First-principles data

- AuAg3Sn4 (space group Pmma): DFT-PBEsol heat of formation -0.06 eV per atom
- NbWMo$_5$ (space group Fmm2), -1.6% uniaxial strain along [001]: DFT-PBEsol electronic DOS in a window of about ±0.2 eV centered on the Fermi energy 0.526 states/eV per atom, strain energy per atom 4.049 meV per atom, uniaxial stress (+ tensile, − compressive) -4.643 GPa
- zinc blende boron phosphide (space group F-43m), +2.4% biaxial strain in the (110) plane, other dimensions held: GW (G0W0 from PBE) calculated E$_g$ 1.85 eV; vs measured: unstrained BP (zincblende, F-43m): band gap = 2.1 eV (300 K)
- Gd$_2$SiMoO$_8$ (space group I-4), +0.75% biaxial strain in the (001) plane: DFT-PBEsol a 5.103 angstrom, unit cell dimension c 10.99 angstrom, volumetric mass density 6.574 g/cm³, mean NN distance 1.831 angstrom, smallest first-neighbour distance of oxygen 1.675 angstrom, longest O–neighbour distance in the first coordination sphere 1.783 angstrom
- Co$_3$Pt$_2$Ni$_3$ (space group Pm): EAM (force field) (remark: without LO-TO splitting) maximum zone-center phonon frequency (no LO-TO splitting) 298 cm-1
- Cu$_3$Al$_2$S$_6$ (space group R3): LAK (remark: doubtful: it includes the strain energy of another functional's geometry) heat of formation -0.75 eV per atom
- CSiO$_4$ (space group F-43m): DFT-PBEsol (remark: doubtful) directional harmonic mean hole mass ⟨1/m$_h$*⟩⁻¹ 1.414 m0
- CsLuScCAs (space group P4$_2$mc): PET-OMat-S (machine-learned potential) shear modulus (VRH average) 11.57 GPa, E$_{Hill}$ 30.32 GPa, maximum zone-centre vibrational frequency of the computational cell 438.5 cm-1, energy relative to the P4mm ordering 1.130 meV per atom, ν (Hill average) 0.310
- t-selenium, +4.5% shear strain between [1-100] and [0001]: DFT (LDA) minimum optical phonon frequency ω$_{min}$ at the Γ point (imaginary modes negative) 127.6 cm-1
- ordered Sn$_{0.5}$Ge$_{2.5}$N$_4$ (space group Pm), +1.2% biaxial strain in the (001) plane: DFT-PBEsol longest N–neighbour distance in the first coordination sphere 2.029 angstrom, relative change in the (001) interplanar spacing -0.913 %
- K3P (space group P63/mmc): DFT (LDA) elastic stiffness constant C$_{44}$ 6.03 GPa, ν (Hill average) 0.296, longitudinal sound velocity v$_l$ (polycrystalline) 3.854 km/s, isotropic aggregate V$_S$ 2.074 km/s, Debye temperature (elastic) 216.7 K
- indite (iron thioindate), +2.4% uniaxial strain along [001]: DFT-PBEsol volume per atom 20.8 Å^3/atom
- TiWCu$_6$ (space group Pmm2): EAM (force field) (remark: without LO-TO splitting) maximum zone-center phonon frequency (no LO-TO splitting) 287 cm-1
- TaZr2NbO8 (space group P-4m2): LAK calculated E$_g$ 0.00 eV
- ScVBr6 (space group P-31m): rVV10 magnetic moment 0.25 Bohr magnetons per atom
- FePtPdNi (space group Pmm2), +3.6% biaxial strain in the (001) plane, other dimensions held: DFT-PBE electronic DOS in a window of about ±0.4 eV centered on the Fermi energy 1.026 states/eV per atom, DOS spin polarization near E$_F$ -56.54 %, highest spin magnetic moment among all atomic sites 3.256 Bohr magnetons, strain energy per atom 40.04 meV per atom, average in-plane stress (σ$_{xx}$ + σ$_{yy}$)/2 (tensile > 0) 12.07 GPa